OH-terminated α-Al2O3(1-102) with 4.1 terminal OH nm⁻² and 4.1 bridging OH nm⁻², band of the Si-O stretch of O bonded to Al and Si (mixed with the Al-O stretch of O bonded to Al and Si; one mode per cell) at the reacting site after the step O-H* + SiMe3(NMe2) → O-SiMe3* + HNMe2, cell covering 1.2 square nanometres; r2SCAN+rVV10 (remark: not checked against measurements; the product may have lower forms); per-cell infrared absorption intensity for light polarized normal to the surface: 160 km/mol
the reaction CH3OH* → CH2OH* + H* on Mo(110) precovered with 1.7 C6H6 per nm², 1.75 nm² cell; rev-vdW-DF2 (remark: not checked against measurements); ΔE_rxn (species adsorbed separately): -0.60 eV